{"compound": "trigonal Cu2Pt", "space_group": "P-3m1", "method": "PBEsol", "density of states within about 0.2 eV of the Fermi energy [states/eV per atom]": 0.358, "Fermi-surface average of v_F [10⁵ m/s]": 8.250}
{"compound": "rhombohedral Ga5N4Sb", "space_group": "R3m", "system": "(0001) biaxial strain, ε = -0.5%", "method": "vdW-DF-cx", "density of states within about 0.2 eV of the Fermi energy [states/eV per atom]": 0.135}
{"compound": "monoclinic NiNb2TiSi4", "space_group": "Pm", "system": "in the unit cell of TiW2NiSi4", "method": "r²SCAN", "density of states within about 0.2 eV of the Fermi energy [states/eV per atom]": 0.442}
{"compound": "tetragonal Au4LaGe3", "space_group": "P4/mmm", "method": "r²SCAN", "density of states within about 0.2 eV of the Fermi energy [states/eV per atom]": 0.376}